According to r2SCAN with hybrid band edges, an amorphous Dy0.6Hf0.4O1.46N0.16/GaN stack (remark: a learned potential made the glass; 4f levels left out) has a valence-edge offset (barrier for holes) of 0.521 eV.
According to r2SCAN with HSE06 band edges, the largely disordered Y3Hf–amorphous HfO2 interface, with 4.5 O/nm² at the interface (remark: a learned potential made the glass; doubtful) has a Schottky barrier Φp of 4.562 eV.
According to r2SCAN with HSE06 band edges, the crystalline HfTaN2–amorphous ZrO2 interface, with 4.5 O/nm² at the interface (remark: a learned potential made the glass; doubtful) has a Schottky barrier Φp of 3.774 eV.
At the r2SCAN with HSE06 band edges level, the In3Zn–amorphous Al2O3 interface (remark: a learned potential made the glass; doubtful) shows a Schottky barrier Φp of 4.396 eV.
According to r2SCAN with HSE06 band edges, the crystalline WC–amorphous ZrO2 interface, with 2 O/nm² at the interface (remark: a learned potential made the glass; doubtful) has a Schottky barrier Φp of 3.375 eV.
According to r2SCAN with HSE06 band edges, the crystalline TiWN2–amorphous Al2O3 interface, with 7 O/nm² at the interface (remark: a learned potential made the glass; doubtful) has a Schottky barrier Φp of 2.558 eV.
According to r2SCAN with hybrid band edges, an amorphous Ta0.9Lu0.1O2.4/GaN stack (remark: a learned potential made the glass) has a valence-edge offset (barrier for holes) of 1.368 eV.
According to r2SCAN with HSE06 band edges, Ir3Co on amorphous ZrO2 (remark: a learned potential made the glass; doubtful) has a Schottky barrier Φp of 3.069 eV.
According to r2SCAN with HSE06 band edges, the Mo3Re–amorphous SiO2 interface (remark: a learned potential made the glass; doubtful) has a Schottky barrier Φp of 5.204 eV.
According to r2SCAN with HSE06 band edges, crystalline Mo3ScN4 on amorphous HfO2 with 2 O/nm² between them (remark: a learned potential made the glass; doubtful) has a Schottky barrier Φp of 3.699 eV.
At the r2SCAN with HSE06 band edges level, the largely disordered HfNi–amorphous Al2O3 interface, with 2 O/nm² at the interface (remark: a learned potential made the glass; doubtful) shows a Schottky barrier Φp of 4.567 eV.
At the r2SCAN with HSE06 band edges level, the crystalline PtW–amorphous ZrO2 interface, with 7 O/nm² at the interface (remark: a learned potential made the glass; doubtful) shows a Schottky barrier Φp of 2.548 eV.